Simulation summary

formula  symmetry  system  method  remark  result
cubic Cs$_2$SiCl$_6$  No. 225  -  DFT (PBEsol)  without LO-TO splitting  highest zone-center phonon frequency 408 cm⁻¹
orthorhombic ZrVN$_2$  No. 51  on the lattice of ZrTiN2  DFT (PBEsol)  -  net magnetic moment 0.15 μB per atom
tetragonal LaOs$_2$Si$_2$  No. 139  -  MACE-MPA-0 (machine-learned potential)  -  volume 18.2 Å³ per atom
Hf2NbN3  Immm  -  PET-MAD-S 1.6 (machine-learned potential)  -  formation energy -1.68 eV per atom
trigonal CdHgZnS$_3$  No. 156  -  vdW-DF-cx  -  hole mass (harmonic mean over directions) 0.187 m_e
tetragonal Cs$_2$CaI$_2$Cl$_2$  No. 139  -  PET-MAD-S 1.6 (machine-learned potential)  -  volume 46.5 Å³ per atom
rhombohedral RbScTe$_2$  No. 166  -0.5% uniaxial strain along [1-100]  DFT (PBEsol)  -  lowest optical phonon at the zone centre (negative if imaginary) 67.45 cm⁻¹
tetragonal Ca$_4$BiSe$_2$I  No. 139  -  DFT (PBEsol)  -  bulk modulus 40 GPa
trigonal Hf$_2$Ta$_2$CN$_3$  No. 156  -  optB88-vdW  -  volume 11.4 Å³ per atom
LiFeZr2O6  R3  -  DFT (r2SCAN)  -  volume 11.5 Å³ per atom
orthorhombic Ti$_5$Ir  No. 65  -  hybrid DFT (HSE06)  -  calculated band gap 0.00 eV
cubic Ca$_2$AlNbO$_6$  No. 225  -  r2SCAN+D3(BJ)-ATM  -  hole mass (harmonic mean over directions) 1.147 m_e; highest zone-centre vibration of the computed cell 915.6 cm⁻¹